α-Al$_{2}$O$_{3}$ [R-3c, #167], Sc$_{\mathrm{Al}}$ center, charge +1, spin 1/2, about C1 symmetry, nucleus: Al with 5 O at 1.78 to 1.97 Å, 2.4 Å from the atom with the most spin by r2SCAN on HSE06 geometries (remark: the isotropic part lacks core polarization) → isotropic hyperfine parameter a for ²⁷Al -9.84 MHz, b(²⁷Al) = (A$_{∥}$ − A$_{iso}$)/2 0.59 MHz
wurtzite AlN [P6$_{3}$mc, #186], Mn$_{\mathrm{Al}}$ center, charge -1, spin 5/2, about C3v symmetry, nucleus: Al with 4 N at 1.89 Å, 4.99 Å from the atom with the most spin by PBEsol on HSE06 geometries (remark: the isotropic part lacks core polarization) → isotropic hyperfine parameter a for ²⁷Al 1.98 MHz, b(²⁷Al) = (A$_{∥}$ − A$_{iso}$)/2 0.28 MHz
beta-Ga$_{2}$O$_{3}$ [C2/m, #12], Al$_{\mathrm{Ga}}$–Mg$_{\mathrm{Ga}}$, charge +1, spin 1, on the Ga site with 6 O at a mean 2.00 Å and the Ga site with 6 O at a mean 2.00 Å, about C1 symmetry, nucleus: Al with 6 O at 1.88 to 2.00 Å, part of the defect, 4.9 Å from the atom with the most spin by PBEsol on HSE06 geometries (remark: the isotropic part lacks core polarization) → isotropic hyperfine parameter a for ²⁷Al -7.13 MHz, b(²⁷Al) = (A$_{∥}$ − A$_{iso}$)/2 0.30 MHz
monoclinic HfO$_{2}$, Al$_{\mathrm{Hf}}$–Y$_{\mathrm{Hf}}$, charge -1, spin 1/2, about C1 symmetry, nucleus: Al with 6 O at 1.85 to 2.16 Å, part of the defect, 1.88 Å from the atom with the most spin by PBEsol on HSE06 geometries (remark: this charge is never the stable one; the isotropic part lacks core polarization) → isotropic hyperfine parameter a for ²⁷Al -11.4 MHz, b(²⁷Al) = (A$_{∥}$ − A$_{iso}$)/2 0.77 MHz
MgO [Fm-3m, #225], Al$_{\mathrm{Mg}}$–B$_{\mathrm{Mg}}$, charge +1, spin 1/2, about Cs symmetry, nucleus: Al with 6 O at 1.91 to 2.07 Å, part of the defect, 3.5 Å from the atom with the most spin by DFT-HSE06 (remark: the isotropic part lacks core polarization) → isotropic hyperfine parameter a for ²⁷Al -1.02 MHz, b(²⁷Al) = (A$_{∥}$ − A$_{iso}$)/2 0.52 MHz